First-principles data

We ran r2SCAN+SOC on a neutral vacant aluminum site (Va(Al)) (10-fold site) in Al4CuPt (R-3m, No. 166) (24-atom supercell) and found that its DOS within ~0.4 eV of E_F is 0.337 states/eV per atom.